AlSnN$_{2}$Br (space group I$\bar{4}$m2) by PET-OMAD-S (machine-learned potential) => cell volume per atom 16 Å3/atom
Zn2SeS (space group P-4m2) by Stillinger-Weber (force field) => cell volume per atom 21 Å3/atom